{"formula": "saturated AlN(10-10) with one Al–NH2 bond per topmost Al and one N–H bond per topmost N", "case": "band of the N-C stretch of CH3 bonded to N (mixed with the N-C stretch of CH2 bonded to C and N; skeletal bend at Hf bonded to five N; the highest in wavenumber of 3 such; one mode per cell) at the reacting site after the step N-H* + Hf(NEtMe)4 → N-Hf(NEtMe)3* + HNEtMe, supercell cross-section 0.9 nm²", "xc": "rev-vdW-DF2", "remark": "not checked against measurements; the product may have lower forms", "per-cell infrared absorption intensity for light polarized normal to the surface [km/mol]": 1.8}
{"formula": "H–He pair (neutral atoms, isolated)", "case": "head-on approach along the lowest potential curve found, at the stated c.m. energy", "xc": "scalar-relativistic LDA", "remark": "not checked against measurements", "turning-point distance for a collision energy of 1 eV [angstrom]": 1.155, "turning-point distance for a collision energy of 3 eV [angstrom]": 0.798, "turning-point distance for a collision energy of 10 eV [angstrom]": 0.4707, "turning-point distance for a collision energy of 30 eV [angstrom]": 0.2854, "turning-point distance for a collision energy of 100 eV [angstrom]": 0.1509, "turning-point distance for a collision energy of 300 eV [angstrom]": 0.0714}
{"formula": "a-InGaZnO4 (cooling rate 3 K/ps)", "case": "In atom (bonded to 6 O at 2.10 to 2.44 Å), defect-free quenched configuration #4", "xc": "LAK on r²SCAN geometries", "remark": "such values missed their lab check, which had only other elements; a learned potential made the glass", "QCC C_Q for In-115 [MHz]": 327}
{"formula": "non-crystalline SiO2 carrying 4.1 Si-CH3 terminations per nm² of surface", "case": "C atom (in C4F5; bonded to F and 2 C) of reacted hexafluorobutadiene (split into C5H3F5 (with CH3 from the slab, with no bond to the surface) and F (on Si)), surface coverage 0.69 nm⁻²", "xc": "r²SCAN ΔSCF on r²SCAN+rVV10 geometries", "remark": "not checked against measurements; one small patch, and a learned potential made the glass; other products may be lower", "core-level C 1s binding-energy shift (relative to C bonded to 2 C and F in gaseous C4F6) [eV]": -0.47, "initial-state part of the C 1s shift (relative to C bonded to 2 C and F in gaseous C4F6) [eV]": 0.38, "final-state (screening) part of the C 1s shift (relative to C bonded to 2 C and F in gaseous C4F6) [eV]": -0.85}